Pb2ZnHgTe4 [P2/m], under 3 GPa pressure by HSE06 => calculated band-gap energy 0.0 eV
alpha-PbO [P4/nmm], under uniaxial strain of -1% in the [110] direction by HSE06 => calculated band-gap energy 1.9 eV [measured: unstrained PbO (α-PbO litharge, tetragonal, P4/nmm): band gap = 1.92 eV]
Ag3AsS4 [Pmn2_1], +1% isotropic strain within the (100) plane by r2SCAN => calculated band-gap energy 0.8 eV
C22H14N2 [P2_1/c], under 3 GPa pressure by HISS => calculated band-gap energy 2.8 eV